{"formula": "Pt2GeSi2", "sg": "P63/mmc", "xc": "r2SCAN+SOC", "ΔHf [eV/atom]": -0.50}
{"formula": "orthorhombic intermetallic UAu2", "sg": "#63", "xc": "SevenNet-0 (machine-learned potential)", "remark": "doubtful: it relaxed to a cell whose proportions differ from the given one's by over 8%", "ΔHf [eV/atom]": -0.11}